Crystal, Symmetry, Method, Computed band gap [eV]
Cr4GaGeN2, #187, r²SCAN, 0.00
Ti3AgN, #221, r²SCAN, 0.00
C9H15NO, #4, HSE, 6.41
Sc2Rh5SnB2, #127, r²SCAN, 0.00
La3NiSiS7, #1, HSE, 2.20
MgRh2P, #63, r²SCAN, 0.00
CsScSnBr6, #149, HSE, 3.65
Rb4Mg3H10, #139, HSE, 3.81
Sr3In(BO3)3, #148, HSE, 5.63
Hf2CoIrBi2, #6, HSE, 0.85
RaAmO3, R-3c, HSE, 2.47
Mg3Zr, #129, r²SCAN, 0.00
Rb2AcBiSe4, #10, HSE, 2.34
Ag2TaNbO6, #18, HSE, 3.20
Ba7Sc(BO3)6, #148, HSE, 0.00
Ca2CoRhO6, P-1, HSE, 0.43